First-principles data

Within rev-vdW-DF2, the reaction Ru(CH2CHCHCH2)(PhEt)* → Ru(cyclo[C(CH2CH2)CHCHCHCHCH])(CH2CHCHCH2)* + H* on Ru(10-15) precovered with 1.2 PhEt per nm² (1.69 nm² cell, PhEt: ethylbenzene) (remark: this method missed its lab check on clean surfaces' barriers; the barrier may be too high, as the path starts above the reactants' lowest state; it binds differently on the clean surface) is found to have a ΔE_TS relative to the clean surface (gas-phase reference for both) of -0.22 eV.
Within RPBE//rev-vdW-DF2, the reaction H2O* → OH* + H* on Ir(211) precovered with 1.6 hfac per nm² (1.82 nm² cell, hfac: hexafluoroacetylacetonate) (remark: the clean surface's cell may differ in width) is found to have a ΔE_TS relative to the clean surface (gas-phase reference for both) of 0.06 eV.